DFT results

ZrO<sub>2</sub>(001) (monoclinic, clean surface), ordered monolayer of the amine C6H7N (R-NH2 → RNH2*, R = phenyl), coverage 2.48 molecules nm⁻², 2 per surface cell by rev-vdW-DF2 (remark: this kind of calculation missed its lab check; such tilts were far too large; includes a rearrangement of the surface) => mean tilt angle θ of the tails relative to the surface normal 38.5 degrees
pristine InP (110) facet, surface In atom (bonded to 3 P, and to O of the adsorbate; 0.5 Å below the adsorbate-free surface's top heavy atom) beside intact adsorbed HCOOH, adsorbate coverage of 0.68 per nm² by r2SCAN ΔSCF on r2SCAN+rVV10 geometries (remark: its lab check passed, but had no case like this) => In 3d5/2 BE shift from the substrate signal 0.14 eV, In 3d5/2 initial-state shift vs. the substrate line -0.13 eV, ΔBE_final(In 3d5/2) vs. substrate peak 0.27 eV
HBr/α-Al<sub>2</sub>O<sub>3</sub>(1-102) adsorption system (0.8 molecules nm⁻², initially clean surface), lateral cell area of 1.22 nm² by r2SCAN+rVV10 (remark: from a provisional projection) => average H–O ICOHP of added H bonded to 1 O -8.58 eV, ICOBI_avg (H–O) for added H with 1 H–O bonds 0.69
MgAl<sub>2</sub>O<sub>4</sub> in non-crystalline form, one H2 molecule, static, min.-energy site, 1 cell, d(center–nearest atom) = 2.65 Å in pristine glass, min. contact d(H···O) = 2.46 Å by r2SCAN+rVV10 (remark: a learned potential made the glass) => ω<sub>harm</sub> of the guest (highest mode, fixed host) 4320 cm⁻¹, 2nd highest harmonic vibrational wavenumber of the guest in the rigid glass 470 cm⁻¹, 3rd highest harmonic normal-mode frequency of the gas species with the glass network fixed 430 cm⁻¹, 4th largest harmonic wavenumber of the guest species with the host immobilized 370 cm⁻¹, 5th largest harmonic wavenumber of the guest species with the host immobilized 260 cm⁻¹, 6th largest harmonic wavenumber of the guest species with the host immobilized 210 cm⁻¹
the reactant complex of the gas-phase ligand exchange MoH3Cl + SiH4 → MoH4 + SiH3Cl, triplet by ωB97X-D3(BJ) => ΔS(298 K, 1 bar) relative to separated reactants -126.2 J/(mol K), length of the additional Mo-Si bond between the two reactants 2.70 Å, Mayer bond order for the additional inter-reactant Mo-Si bond 0.49, Hirshfeld charge of the first reactant fragment -0.06 e, total spin population on the atoms of the first reactant 1.86
surface reaction MoOCl<sub>3</sub>_ads → MoOCl<sub>2</sub>_ads + Cl_ads on Mo(110) with 10.7 × 10¹⁴ cm⁻² of preadsorbed CO, simulation cell of 1.12 nm² in the surface plane by harmonic transition-state theory on optB88-vdW//rev-vdW-DF2 (remark: the same calculation in rev-vdW-DF2 missed its lab check on clean surfaces' barriers; an adsorbed state may be short-lived; it may split as it lands; the saddle has no imaginary mode on a rigid slab; may be too fast, as any rise to the separated fragments isn't counted) => 200 °C forward rate constant, log10(k/s⁻¹) 13.0, 300 °C forward rate constant, log10(k/s⁻¹) 13.1, 400 °C forward rate constant, log10(k/s⁻¹) 13.1
amorphous Ga-Zn oxide (Ga:Zn = 1:2), H atom (of a hydroxyl; nearest O at 0.984 and 1.89 Å; its O has Ga at 1.91 Å (which has 4 O), Zn at 2.02 Å (4 O)) at interstitial H (charge +1; as a hydroxyl; nearest metals Ga at 2.5 Å, Zn at 2.5 Å, Zn at 2.8 Å, Ga at 3.0 Å and Zn at 3.3 Å) by HSE06 on r2SCAN geometries (remark: such values missed their lab check, which had only other elements; a learned potential made the glass; includes a lasting rearrangement of the glass) => C_Q(²H) 0.236 MHz, electric-field-gradient (EFG) asymmetry η 0.11
amorphous oxide with a metal composition of In:Ga:Zn = 1:3:6, O atom (of a hydroxyl; neighbours Ga at 1.93 Å (which has 4 O), Zn at 2.09 Å (4 O); H at 0.971 Å; 0.97 Å from the defect) at interstitial H (charge +1; as a hydroxyl; nearest metals Ga at 2.5 Å, Zn at 2.6 Å, In at 3.0 Å, Zn at 3.0 Å and Zn at 3.1 Å) by LAK ΔSCF on r2SCAN geometries (remark: a learned potential made the glass; without the cell's charged background, about 0.2 eV higher per unit of positive charge) => O 1s XPS binding energy shift vs. the mean over O atoms in the defect-free film 2.26 eV